Computed values

At the optB88-vdW level, Pt2Pd3Ge2Sn3 (P3m1) (at 2 GPa) shows an electronic density of states near the Fermi level (within about 0.2 eV) of 0.452 states/eV per atom. According to PBEsol, Al2Ni (I4/mmm) (+4.5% shear strain between [001] and [100]) has an electronic density of states near the Fermi level (within about 0.2 eV) of 0.269 states/eV per atom, a mean Fermi speed of 7.773 10⁵ m/s, an energy difference ΔE with respect to the unstrained lattice of 9.421 meV per atom and a τ of 5.147 GPa. At the PBE level, C3Si3SnTa (P3m1) shows an electronic density of states near the Fermi level (within about 0.2 eV) of 0.501 states/eV per atom. At the WC level, Sn2CGe (R3m) shows an electronic density of states near the Fermi level (within about 0.2 eV) of 0.182 states/eV per atom and a mean Fermi speed of 4.395 10⁵ m/s.